First-principles data

* NbPd<sub>8</sub>V<sub>3</sub> (No. 47): r²SCAN (remark: metallic, and in good metals electrons carry most of the heat) mean sound velocity (Debye average) 3.00 km s⁻¹, max. P-wave velocity V<sub>P</sub> over all directions 5.75 km s⁻¹, minimum sound velocity over all directions 2.06 km s⁻¹, characteristic acoustic impedance of the polycrystalline material 54.2 MRayl, Cahill's glass limit of the phonon thermal conductivity at room temperature 0.89 W/m·K
* B<sub>3</sub>Li<sub>2</sub>NO<sub>4</sub> (No. 36): r²SCAN mean sound velocity (Debye average) 6.70 km s⁻¹, max. P-wave velocity V<sub>P</sub> over all directions 13.92 km s⁻¹, minimum sound velocity over all directions 3.40 km s⁻¹, characteristic acoustic impedance of the polycrystalline material 32.5 MRayl, Cahill's glass limit of the phonon thermal conductivity at room temperature 1.96 W/m·K